Simulation summary

SrYCoO4 (Cmmm), Amm2 order with 67% unlike pairs | vdW-DF-cx (remark: doubtful) | electronic DOS in a window of about ±0.4 eV centered on the Fermi energy 0.331 states/eV per atom | spin polarisation near the Fermi level -6.08 % | max. atomic spin moment ms 0.072 μ_B
VSn2 (Fddd) | WC | electronic DOS in a window of about ±0.4 eV centered on the Fermi energy 0.691 states/eV per atom
HfTa5C6 (P-3m1), +2.4% uniaxial strain along [0001], other dimensions held | PBEsol | electronic DOS in a window of about ±0.4 eV centered on the Fermi energy 0.301 states/eV per atom | ΔE vs. the undeformed cell 11.34 meV/atom | σ_uniaxial (tensile > 0) 13.27 GPa
Cu3Si4O12 (Im-3) | r2SCAN | electronic DOS in a window of about ±0.4 eV centered on the Fermi energy 0.239 states/eV per atom | spin polarisation near the Fermi level 84.56 % | max. atomic spin moment ms 0.240 μ_B
RuCoIrPtSi8 (Pmm2) | r2SCAN | electronic DOS in a window of about ±0.4 eV centered on the Fermi energy 0.291 states/eV per atom
W3TaSe6Te2 (P-6m2) | PBEsol | electronic DOS in a window of about ±0.4 eV centered on the Fermi energy 0.232 states/eV per atom
ZrMoSe2Te2 (Pm) | revTPSS | electronic DOS in a window of about ±0.4 eV centered on the Fermi energy 0.632 states/eV per atom
W2MoVS8 (Pmm2), +2% uniaxial strain along [001] | PBE+D3(BJ) | electronic DOS in a window of about ±0.4 eV centered on the Fermi energy 0.241 states/eV per atom | ΔE vs. the undeformed cell 4.293 meV/atom | σ_uniaxial (tensile > 0) 4.197 GPa